compound & symmetry & case & theory & ΔEf [eV atom⁻¹] & measured \\
\hline
Cs2MgTe2 & Ibam, No. 72 & - & r²SCAN & -1.3 & - \\
AgP3Se6 & C2, No. 5 & - & r2SCAN+D4 & -0.1 & - \\
Cr3O28P8SeZn4 & P1, No. 1 & - & r2SCAN+U & -2.2 & - \\
MoO2Sc & C2/c, No. 15 & - & r2SCAN+U & -2.6 & - \\
Al3VZr2 & R-3m, No. 166 & - & r²SCAN & -0.5 & - \\
α-Ta2C & P-3m1 & no spin & r²SCAN & -0.7 & Ta2C (P-3m1): formation enthalpy = -210 kJ/mol (298.15 K) \\
LaMgPdSi2 & I-4m2 & - & r2SCAN+rVV10 & -0.8 & - \\
Ge2SSe & Pmc21, No. 26 & - & r2SCAN+rVV10 & -0.2 & - \\
Cu5LaSi3 & Cmcm, No. 63 & - & r²SCAN & -0.3 & - \\
In2S2Te & I41md, No. 109 & - & HSEsol & -0.6 & - \\
Cd5O6Zn & C2/m, No. 12 & - & r2SCANh & -1.3 & - \\
Ca3Ge3In2 & Pnma, No. 62 & - & r²SCAN & -0.6 & - \\
InLi2 & Cmcm, No. 63 & - & r²SCAN & -0.4 & - \\
1:2 ordered perovskite barium magnesium niobate & - & - & r2SCAN+rVV10 & -3.3 & - \\
bismuth zinc oxyborate & Pba2, No. 32 & - & r²SCAN & -1.9 & - \\
nickel hexacyanoplatinate & Fm-3m, No. 225 & - & r²SCAN & 0.3 & - \\
In23Sc8W & P4/mmm, No. 123 & - & r²SCAN & -0.3 & - \\
Ca8O16RuZr3 & C2/m, No. 12 & - & r²SCAN & -3.2 & - \\
Cu3Sn3S8 & R-3m & - & r2SCAN+rVV10 & -0.5 & - \\
Cu2HgS2SnTe2 & C2, No. 5 & - & HSE06+D3 & -0.3 & - \\
GaGe5HfMn6 & P6mm, No. 183 & - & r²SCAN & -0.2 & - \\
AgAuGa2Te2Se2 & C2 & - & r2SCAN+rVV10 & -0.3 & - \\
PuRh3 & Pm-3m, No. 221 & - & r²SCAN & -0.5 & formation enthalpy = -198 kJ/mol (298 K, Knudsen effusion mass spectrometry) \\
GeK3Te3 & C2/c, No. 15 & - & r2SCAN+rVV10 & -1.0 & - \\